DFT results

r²SCAN gives YAg3 (space group #139) a shear modulus μ of 21 GPa and a modulus of elasticity of 59 GPa.
r²SCAN predicts that Ca2Ni2B (space group #15) has a shear modulus μ of 23 GPa and a modulus of elasticity of 61 GPa.
r²SCAN predicts that HfVCN (space group #129) has a shear modulus μ of 170 GPa and a modulus of elasticity of 421 GPa.
r²SCAN predicts that CaGdZr3N5 (space group #160) has a shear modulus μ of 145 GPa and a modulus of elasticity of 351 GPa.
r²SCAN gives NaPt3B2 (space group #191) a shear modulus μ of 33 GPa and a modulus of elasticity of 93 GPa.
r2SCAN+U gives layered Li2MnO3 a shear modulus μ of 91.3 GPa and a modulus of elasticity of 221 GPa.
r²SCAN gives Ti2TaGeB4 (space group #156) a shear modulus μ of 165 GPa and a modulus of elasticity of 398 GPa.
r2SCAN+U gives CsCrBr3 (space group C2/c) a shear modulus μ of 6 GPa and a modulus of elasticity of 15 GPa.